First-principles data

Calculations on SnZnPt (F-43m, no. 216) with r2SCAN meta-GGA yield an absorption of a small sphere in water (400 to 700 nm) of 32 μm²/μm³ and an absorption of a small sphere in water (700 to 1350 nm) of 1.6 μm²/μm³. With r2SCAN meta-GGA, we obtain for CoMnCrGe (F-43m, no. 216) an electrons per atom (filled shells, Ge 4s) of 1.4, a band centre from the Fermi level (filled shells, Ge 4s) of -10.06 eV, an electrons per atom (filled shells, Ge 4p) of 3.3 and a band centre from the Fermi level (filled shells, Ge 4p) of -4.49 eV. With r2SCAN meta-GGA, we obtain for GaZn3Ba4 (Pmm2, no. 25) a states at the Fermi level per eV per atom of its element (Ba 5d) of 0.93, a states at the Fermi level per eV per atom of its element (Zn 3d) of 0.006, a states at the Fermi level per eV per atom of its element (Ga 4s) of 0.009 and a states at the Fermi level per eV per atom of its element (Ga 4p) of 0.33. With r2SCAN meta-GGA, we obtain for ScYGeO5 (C2/c, no. 15) an energy of formation of -3.1 eV per atom. With r2SCAN+rVV10, we obtain for C8H5NiS5 (P21, no. 4) an energy above hull of 272 meV/atom, a cohesive energy of 4.81 eV/atom and a density of 2.04 g/cm³. With HSE06 hybrid DFT, we obtain for C7H9ClO3 (P21, no. 4) a calculated least direct gap of 4.42 eV and a calculated band gap with spin-orbit coupling of 4.40 eV. With r2SCAN meta-GGA, we obtain for Ce2MnN3 (Immm) a states at the Fermi level per eV per atom of its element (Ce 5d) of 0.15, a states at the Fermi level per eV per atom of its element (Ce 4f) of 1.74, a states at the Fermi level per eV per atom of its element (Mn 3d) of 0.27 and a states at the Fermi level per eV per atom of its element (N 2p) of 0.023. Calculations on InNi6Sc12 (Im-3, no. 204) with r2SCAN meta-GGA yield a bulk modulus of 81 GPa. Calculations on Ga2Nb3Ta (Cmmm, no. 65) with r2SCAN meta-GGA yield a permittivity at 633 nm (ε1) of 2.2 and a permittivity at 633 nm (ε2) of 28. With r2SCAN meta-GGA, we obtain for Al5NbTi2 (I4/mmm, no. 139) an interband ε2 (3 eV) of 15 and an interband ε2 (5 eV) of 12. Calculations on TcCsF8 (P4/nmm, no. 129) with r2SCAN meta-GGA yield a calculated band gap of 1.2 eV. Calculations on SnAl2Au2 (I4/mmm, no. 139) with r2SCAN meta-GGA yield an energy of formation of -0.2 eV per atom. Calculations on RbAgS2O8 (C2/m, no. 12) with r2SCAN meta-GGA yield an energy above hull of 17 meV/atom, a cohesive energy of 4.00 eV/atom and a density of 3.71 g/cm³. With r2SCAN meta-GGA, we obtain for NbSe4 (P4/mcc) a field gradient Vzz (Nb) of -2.37 ×10²¹ V/m², a field gradient's asymmetry (Nb) of 0.00, a quadrupole coupling size (Nb) of 18.3 MHz, a highest NQR line (Nb) of 3.06 MHz, a field gradient Vzz (Se) of 38.0 ×10²¹ V/m² and a field gradient's asymmetry (Se) of 0.14. With r2SCAN meta-GGA, we obtain for Sr2PdPtSn4 (Amm2) a bulk modulus of 58 GPa. With r2SCAN meta-GGA, we obtain for ScCr2B6 (Immm) a mean Bader basin volume (Sc) of 10.5 Å³, a mean Bader basin volume (Cr) of 8.4 Å³ and a mean Bader basin volume (B) of 8.6 Å³. Calculations on Fe2Er2Si2C (C2/m, no. 12) with r2SCAN meta-GGA yield a states at the Fermi level of 0.34 per eV per atom. Calculations on Al3Ag2 (P-1, no. 2) with r2SCAN meta-GGA yield a width of hyperbolic range of 0.00 eV and a mean interband ε2 from 800 to 2500 nm of 62. With r2SCAN meta-GGA, we obtain for CdHgF6 (R-3, no. 148) a calculated band gap of 0.9 eV. With r2SCAN meta-GGA, we obtain for In4Pt (P4/mmm, no. 123) an electrons per atom (filled shells, Pt 5d) of 9.0, a band centre from the Fermi level (filled shells, Pt 5d) of -3.67 eV, an electrons per atom (filled shells, In 5s) of 1.1, a band centre from the Fermi level (filled shells, In 5s) of -5.51 eV, an electrons per atom (filled shells, In 5p) of 1.9 and a band centre from the Fermi level (filled shells, In 5p) of -3.26 eV. With r2SCAN+rVV10, we obtain for C24H20Cl2O2 (P-1, no. 2) a quadrupole coupling size (Cl) of 68.5 MHz and a highest NQR line (Cl) of 34.4 MHz. With r2SCAN+U, we obtain for CdInVF6 (C2) an energy of formation of -2.6 eV per atom. Calculations on Pt2RhW (Pmmn, no. 59) with r2SCAN meta-GGA yield a plasma frequency of 3.52 eV, a rms Fermi velocity of 3.31 ×10⁵ m/s, a resistivity times mean free path of 15.2 ×10⁻¹⁶ Ω m², a lowest plasma frequency of 2.27 eV, a highest plasma frequency of 4.33 eV and a resistivity times mean free path along best axis of 11.4 ×10⁻¹⁶ Ω m². With r2SCAN meta-GGA, we obtain for octalithium stannate (R-3, no. 148) an electron mass (in the ab plane) of 0.68 m_e and an electron mass (along c) of 0.58 m_e. With r2SCAN meta-GGA, we obtain for BaGaN (C2/m) an elastic constant (C46) of -3.7 GPa. Calculations on NbCu3Te2Se2 (Cmm2, no. 35) with r2SCAN+rVV10 yield a bulk modulus of 40 GPa. Calculations on Ni6SnSe2 (I4mm) with r2SCAN meta-GGA yield a net moment of 0.0 μB per atom. Calculations on ZnAuHf (P-6m2, no. 187) with r2SCAN meta-GGA yield a nearest neighbours (Au–Zn) of 2.58 Å and a nearest neighbours (Hf–Au) of 2.99 Å. With r2SCAN meta-GGA, we obtain for ZrNb3Ga2C2 (P3m1) a permittivity at 633 nm (ε1) of 6.8 and a permittivity at 633 nm (ε2) of 18. Calculations on PtRuNiU (Pmmm, no. 47) with r2SCAN meta-GGA yield a wavelength (dip in reflectance) of 700 nm and a reflectance (dip in reflectance) of 52 %. Calculations on MgLi2TeSe4 (Imma, no. 74) with r2SCAN meta-GGA yield a nearest neighbours (Mg–Se) of 2.75 Å, a nearest neighbours (Li–Se) of 2.77 Å and a nearest neighbours (Te–Se) of 2.78 Å. With r2SCAN meta-GGA, we obtain for PtPd2Ni (P4/mmm, no. 123) an interband ε2 (3 eV) of 11 and an interband ε2 (5 eV) of 4.7.